First-principles data

In<sub>2</sub>TeSe [R3m] was studied in r2SCAN+D3(BJ), where its orientationally averaged effective hole mass (harmonic average) equals 0.168 m0. η2-CuAl was studied in PBE, where its average DOS within approximately ±0.2 eV of the Fermi level equals 0.217 states/eV per atom and its ΔE (vs. P-1 phase) equals -0.89 meV/atom. Within MACE-MPA-0 (machine-learned potential), Ga<sub>2</sub>Sc<sub>3</sub>YN<sub>6</sub> [P3m1] is found to have a ΔH<sub>f</sub> of -1.21 eV atom⁻¹. Within PBE, OsSi [Pm-3m] (+4.5% shear deformation between [110] and [001]) (remark: doubtful) is found to have an average DOS within approximately ±0.2 eV of the Fermi level of 0.135 states/eV per atom and a strain energy E<sub>s</sub> of 6.922 meV/atom. Within MACE-MPA-0 (machine-learned potential), Y<sub>2</sub>SSe<sub>2</sub> [P-6m2] is found to have a second-order elastic constant C<sub>44</sub> of 6.99 GPa. Within PBEsol, Ge<sub>2</sub>Si<sub>3</sub>C<sub>5</sub> [P3m1] (biaxially strained by -1.5% in the (0001) plane) is found to have a cell volume per atom of 10.8 Å3/atom. AlTi [R-3m] was studied in RPBE, where its average DOS within approximately ±0.2 eV of the Fermi level equals 1.116 states/eV per atom and its average electron speed at the Fermi level equals 2.782 10⁵ m/s. Within PBEsol, NbRbNCl [P-6m2] is found to have a ΔH<sub>f</sub> of -0.53 eV atom⁻¹. Within PBE+D3(BJ), demicheleite-(Br) (BiSBr) [Pnma] is found to have a longest Bi bond length in the first coordination shell of 3.044 Å. Within PBE+D3(BJ), an atomically thin sheet of Al<sub>4</sub>TeSe<sub>2</sub>S (remark: doubtful) is found to have an EA of 3.86 eV. Within rev-vdW-DF2, TaReTe4 [P-6m2] is found to have a calculated bandgap energy of 0.00 eV. Within PBE, an atomically thin sheet of As<sub>4</sub>S<sub>3</sub>Se<sub>3</sub> (at the lattice parameters of Sb<sub>4</sub>S<sub>3</sub>Se<sub>3</sub>) (remark: doubtful) is found to have an EA of 5.21 eV. Within LDA, wurtzite BeO [P6<sub>3</sub>mc] (ε_[0001] = +1.6%, uniaxial) is found to have a calculated bandgap energy of 7.41 eV. In the lab, unstrained BeO (P63mc) shows a band gap of 10.5 eV (300 K, average over anisotropy). Within PBEsol, Co<sub>3</sub>Pd<sub>3</sub>FeMn [P2/m] (biaxially strained by +4.5% in the (010) plane) is found to have an average DOS within approximately ±0.2 eV of the Fermi level of 0.922 states/eV per atom, a spin polarisation near the Fermi level of -56.55 %, a maximum site-projected spin moment of 3.387 μ_B, a strain energy E<sub>s</sub> of 22.81 meV/atom and an average of the two in-plane principal stresses (tension taken as positive) of 5.272 GPa. Within LDA, Nb<sub>2</sub>Zr<sub>2</sub>HfN<sub>5</sub> [R3m] is found to have an average DOS within approximately ±0.2 eV of the Fermi level of 0.369 states/eV per atom. Within PBE+D4, Zn<sub>4</sub>SbB<sub>3</sub>O<sub>10</sub> [Cm] (at the lattice parameters of Cd<sub>4</sub>SbB<sub>3</sub>O<sub>10</sub>) is found to have a m<sub>e</sub>* of 0.96 m0.